Within LDA on r2SCAN+rVV10 geometries, a Pca2_1 Hf0.5Zr0.5O2 (111) slab in vacuum (5 cation layers) (polar axis c, Hf and Zr in alternate planes, with 4 H2O taken up on each face per 45 Å² cell) (remark: not checked against measurements; includes the effect of the field from its faces' net charge) is found to have a surface excess energy per unit area relative to the parent crystal and gaseous H2O at 0 K, averaged over both sides of -0.595 J m-2 and an energy with respect to the bulk monoclinic (P21/c) phase and isolated H2O at 0 K of -125.4 meV per cation.
Within r2SCAN on r2SCAN+rVV10 geometries, a free-standing (001) film of 8 cation layers cut from polar orthorhombic (Pca21) ZrO2 (polar axis c, bare, faces named by its polarization as cut) (remark: not checked against measurements; the film left that phase as it relaxed, and what it became depends on the search) is found to have a slab energy in excess of the bulk crystal divided by the total area of both surfaces of 1.506 J m-2, an excess energy over the monoclinic bulk crystal (space group P21/c) of 363.5 meV per cation and a vacuum level of the positively polarized surface relative to the negatively polarized surface of -0.04 eV.